* H₂-based thermal ALD of iridium on Ir(111) from the acetylacetonate precursor Ir(C₂H₄)₂(acac), doses: 10 Pa for 2 s then 100 Pa for 10 s, with 5 s purges, acac: acetylacetonate: a mean-field microkinetic model on r2SCAN+rVV10//rev-vdW-DF2 (worse than guessing on published processes) (remark: this model missed its lab check; the model has no sink for the precursor's carbon, so any that stays limits growth; no growth of Ir, with solid C favoured; that may be false, as this functional puts deposition too far uphill; not yet steady) net areal density of Ir atoms added per cycle at 100 °C 0.015 atoms/nm²